Q: What does r²SCAN give for Fe$_5$Co$_2$Pt$_2$Ni [P4mm]?
A: The density of states within about 0.2 eV of the Fermi energy is 0.616 states/eV per atom, the spin polarization around the Fermi energy is -57.55 % and the maximum spin magnetic moment on a single atom is 3.191 μB.

Task: estimate the r2SCAN+SOC result for Ta5W2 [C2/m] (-1.5% biaxial strain in the (001) plane, other dimensions held).
Answer: density of states within about 0.2 eV of the Fermi energy 0.870 states/eV per atom